DFT results

Compound & Space group & Functional & Result \\
\hline
NiNpOsU & F$\bar{4}$3m & r²SCAN & sizes of spin moments (with spin-orbit coupling, U) 0.37 μB; sizes of spin moments (with spin-orbit coupling, Np) 2.27 μB \\
NaNdFeWO6 & P21 & r2SCAN+U & field gradient Vzz (Na) -0.66 ×10²¹ V/m²; field gradient's asymmetry (Na) 0.79; quadrupole coupling size (Na) 1.65 MHz; highest NQR line (Na) 0.905 MHz; field gradient Vzz (Fe) 16.2 ×10²¹ V/m²; field gradient's asymmetry (Fe) 0.02 \\
Mn3TiO8 & R-3m & r2SCAN+U+rVV10 & energy above hull 122 meV/atom; density 4.42 g/cm³ \\
Ca$_8$Fe$_5$O$_{24}$W$_3$ & P$\bar{1}$ & r2SCAN+U & magnetic moment 0.35 μB/atom \\
CuIrS2 & R-3m & r²SCAN & distance to the next valence band 0.18 eV \\
Mn$_2$Se$_6$Tl$_3$V & C2/m & r²SCAN & sizes of spin moments (with spin-orbit coupling, Mn) 4.05 μB; sizes of spin moments (with spin-orbit coupling, V) 2.03 μB; net spin moment (with spin-orbit coupling) 10.18 μB per formula unit \\
Au$_3$Ba$_2$Ga$_4$Sb & P$\bar{4}$m2 & r²SCAN & resistivity times mean free path along worst axis 81.7 ×10⁻¹⁶ Ω m² \\
Ag$_2$AlPdSc$_4$ & R$\bar{3}$m & r²SCAN & electrons per atom (filled shells, Sc 3d) 1.8; band centre from the Fermi level (filled shells, Sc 3d) -1.88 eV; electrons per atom (filled shells, Pd 4d) 9.3; band centre from the Fermi level (filled shells, Pd 4d) -3.60 eV; electrons per atom (filled shells, Ag 4d) 9.7; band centre from the Fermi level (filled shells, Ag 4d) -5.48 eV \\
CaGa$_{11}$Pd & C2/m & r²SCAN & interband ε2 (3 eV) 13; interband ε2 (5 eV) 3.8 \\
Ca$_3$HNaSb$_2$ & Immm & r2SCAN+rVV10 & quadrupole coupling size (Sb) 36.3 MHz; highest NQR line (Sb) 10.8 MHz; field gradient Vzz (H) -0.23 ×10²¹ V/m²; field gradient's asymmetry (H) 0.98; quadrupole coupling size (H) 0.016 MHz; highest NQR line (H) 0.016 MHz \\
CuGa$_4$Ir$_3$Sr$_2$ & P$\bar{4}$m2 & r²SCAN & unscreened plasma energy of free electrons 4.00 eV; least unscreened plasma energy over polarisations 3.14 eV; lowest plasmon 13.24 eV; plasmonic quality −ε1/ε2 at 633 nm 0.30; sunlight absorbed by an opaque piece 37 %; daylight through a 10 nm film 27 % \\
MoNb$_6$Rh & I4/mmm & r²SCAN & width of hyperbolic range 0.00 eV; mean interband ε2 from 800 to 2500 nm 58 \\
Ag$_2$Ge$_2$Y & I4/mmm & r²SCAN & colour CIELAB (L*) 74; colour CIELAB (a*) 0.00; colour CIELAB (b*) 0.00; colour CIELAB (C*) 0.00 \\
Ac2BiNiO6 & C2/m & r2SCAN+U & field gradient Vzz (Bi) -3.58 ×10²¹ V/m²; field gradient's asymmetry (Bi) 0.95; quadrupole coupling size (Bi) 36.6 MHz; highest NQR line (Bi) 5.62 MHz; field gradient Vzz (Ni) 2.25 ×10²¹ V/m²; field gradient's asymmetry (Ni) 0.04 \\
In$_5$La$_6$Sc & P2/m & r²SCAN & electrons per atom (filled shells, La 5d) 2.2; band centre from the Fermi level (filled shells, La 5d) -1.51 eV; electrons per atom (filled shells, La 4f) 0.1; band centre from the Fermi level (filled shells, La 4f) -0.86 eV; electrons per atom (filled shells, Sc 3d) 1.5; band centre from the Fermi level (filled shells, Sc 3d) -0.83 eV \\
Fe2Pt8Zn & C2/m & r²SCAN & formation energy -0.29 eV/atom \\